1. CuAg₂SbTe₄ (100) [I4̄2m], 15.5 Å thick film: PBEsol electronic density of states near the Fermi level (within about 0.2 eV) 0.539 states/eV per atom